With rev-vdW-DF2//r²SCAN+rVV10, we obtain for the reaction NH2(surface) + 1/2 Cl2(g) → Cl(surface) + 1/2 N2(g) + H2(g) on β-phase Si3N4(10-10) with 4.5 nm⁻² NH2 and 4.5 nm⁻² NH, with 4.5 nm⁻² NH2 exchanged for Cl (1.32 nm² cell) (remark: not checked against measurements) a mean differential reaction energy over the range from zero to this coverage of -0.21 eV.

Calculations on the elementary step SiHCH2CHCH2* → CH2CHCH2* + SiH* on CoSi2(110) with mixed Co/Si termination with RPBE//rev-vdW-DF2 (remark: the surface itself rearranges) yield an energy barrier for the surface reaction from the adsorbed initial state of 0.98 eV.